Formula  System  Method  Remark  Result
T-phase (P42/nmc) ZrO2 (101) film with 2 layers of metal ions and vacuum on both sides  indexed with a = 3.6 Å, b = 3.6 Å, c = 5.2 Å, 4 × (O → 2 F) per 45 Å² surface cell on each side  r²SCAN+rVV10  not checked against measurements; the film left that phase as it relaxed, and what it became depends on the search; the phase may yet survive in DFT  excess stress per face along the cell's 7.19 Å edge (positive if tensile) 0.41 N/m; excess stress per face perpendicular to the cell's 7.19 Å edge (positive if tensile) -0.61 N/m; magnitude of the shear excess stress per face along the cell's 7.19 Å edge 0.72 N/m
h-BN-like AlN with 33.3% Gd substitution on the cation sublattice, layers constrained to be planar  in-plane cell vectors of the wurtzite phase's (0001) plane scaled by -2% biaxial strain, one special quasi-random Al32Gd16N48 cell  r2SCAN  not checked against measurements  energy relative to the wurtzite film 458.3 meV per formula unit
gas-phase dissociative ionization e⁻ + InMe2(NMe2) → InMe(NMe2) + CH3⁺ + 2 e⁻  -  CCSD(T)//ωB97X-D3(BJ)  not checked against measurements  thermochemical threshold energy at 0 K 12.55 eV
4H-SiC(0001) with bilayer-height steps and H termination away from the reaction site  reaction SiH3* + H* → SiH2* + H2(g) (elimination from an adsorbed fragment; the group's H leaves with the other site's H, and its Si atom bonds to that site) at an atom of a step's edge and the lower terrace's nearest (C-SiH3 and Si-H), surface supercell of 2.62 nm²  transition-state theory on HSE06-D3(BJ)//r²SCAN+rVV10  not checked against measurements; a lower path may exist  log10 of the rate constant of crossing the barrier in s⁻¹ (from the start of the path, 1100 °C) 2.5; log10 of the rate constant of crossing the barrier in s⁻¹ (from the start of the path, 1350 °C) 4.1; log10 of the rate constant of crossing the barrier in s⁻¹ (from the start of the path, 1600 °C) 5.3
CH3CHCHC adsorbate on NbSi2(10-12), Si-terminated  -  rev-vdW-DF2  this method missed its lab check  formation energy (against CH4(g) and H2(g)) 3.06 eV
AsCl2(SH)⁺ → Cl⁺ + AsCl(SH) in the gas phase  -  ωB97M-V//ωB97X-D3(BJ)  not checked against measurements  dissociation energy at 0 K 6.41 eV
Ru(tmm) adsorbed on Al-terminated RuAl(100) precovered with 1.9 tmm per nm²  1.07 nm² cell, tmm: trimethylenemethane  rev-vdW-DF2  -  net Bader charge on the adsorbate -1.54 e; work function change on adsorption 0.19 eV; highest harmonic wavenumber of the adsorbate 3119 cm-1
gas-phase dissociative ionization e⁻ + TiCl(OMe)3 → Ti(OMe)3 + Cl⁺ + 2 e⁻  -  r²SCAN-D4//ωB97X-D3(BJ)  not checked against measurements  thermochemical threshold energy at 0 K 17.59 eV
gaseous ScH2⁺  singlet, cation of: scandium dihydride  ωB97M-V//ωB97X-D3(BJ)  a ground state's spin is unsure  electronic energy of the triplet relative to the singlet 0.07 eV
amorphous InGaZnO4 (a-InGaZnO4)  O atom (bonded to 2 In, 1 Ga and 1 Zn at 1.98 to 2.23 Å), non-defective cell, melt-quench realization 6  HSE06 on r²SCAN geometries  such values missed their lab check; a learned potential made the glass  quadrupole coupling C_Q of ¹⁷O -3.16 MHz
gas-phase reaction Al(CH3)3 + cyclo[OSiH2OSiH2OSiH2OSiH2] → Al(OSiH2OSiH2OSiH2OSiH2CH3)(CH3)2  second reactant: a molecular model of a siloxane ring of four Si; surface modeled: silica  transition-state theory with Eckart tunneling on PW6B95-D3(BJ)//ωB97X-D3(BJ)  not checked against measurements  log10 of the rate constant in cm³ molecule⁻¹ s⁻¹ (100 °C, high-pressure limit) -19.1; log10 of the rate constant in cm³ molecule⁻¹ s⁻¹ (200 °C, high-pressure limit) -18.4; log10 of the rate constant in cm³ molecule⁻¹ s⁻¹ (300 °C, high-pressure limit) -17.9; log10 of the rate constant in cm³ molecule⁻¹ s⁻¹ (400 °C, high-pressure limit) -17.5
H2O(a) + I(a) → HI(a) + OH(a) on Al3Ta(110) (Al-terminated)  -  harmonic transition-state theory on optB88-vdW//rev-vdW-DF2  the same calculation in rev-vdW-DF2 missed its lab check on barriers  log10 of the backward rate constant in s⁻¹ (300 °C, per site at unit coverages) 11.5
the aqueous cleavage of the Si-C bond of Si(OH)2F-CH3 (a cluster model of a low-k organosilicate) by OH⁻  3 further explicit waters, etchant at 1 mol/L, associative path  DLPNO-CCSD(T)/CBS//B3LYP-D4 plus ωB97M-V/SMD solvation  this method missed its lab check  Gibbs energy of the reactant complex relative to the separated reactants (25 °C) -13.8 kJ/mol; Gibbs energy of the first transition state relative to the separated reactants (Si-O forms and H transfer, 25 °C) 39.7 kJ/mol; Gibbs energy of the intermediate relative to the separated reactants (adduct, 25 °C) 2.3 kJ/mol; Gibbs energy of the second transition state relative to the separated reactants (Si-C breaks and 2 H transfers, 25 °C) 123.2 kJ/mol; Gibbs energy of the product complex relative to the separated reactants (25 °C) -109.7 kJ/mol
O interstitial in amorphous Ga-Zn-O (Ga:Zn = 1:5)  site that at defect charge 0 hosts a peroxo group, with three O–Zn bonds of 2.01, 2.05 and 2.08 Å from one O and two of 2.00 and 2.14 Å from the other  r2SCAN  a learned potential made the glass; not checked against measurements, and a related check on crystals missed; a single hole may be bound too weakly; one site in one model; includes a lasting rearrangement of the glass; a lower form of another sort isn't counted  transition level below conduction band (-1/-2) 1.23 eV; transition level above valence band (-1/-2) 0.14 eV
BPSG oxide with atomic ratios B/Si = 3/14 and P/Si = 2/14 (simulation cell Si28B6P4O75)  reaction Si-O + H2O → Si-OH + H-O of one molecule with one Si-O bond, scission of a representative 1.62 Å bond, with 4 O around the attacked silicon and 2 Si subtending 143° at the leaving oxygen  PBE0-D3(BJ) on r²SCAN+rVV10 geometries  the same calculation in r2SCAN+rVV10 missed its lab check on reaction energies; the glass is a bond-switching model  reaction energy (from the free gas and the empty glass, negative if favourable) 0.36 eV
Mo in place of one Ru atom in the top plane of the Ru(10-10) surface  -  rev-vdW-DF2  -  height of Mo above the clean surface's top atoms 0.04 Å; displacement of Mo from the lattice site 0.04 Å; distance from Mo to the nearest Ru 2.62 Å; Bader charge of Mo 0.60 e; largest displacement of a host atom 0.05 Å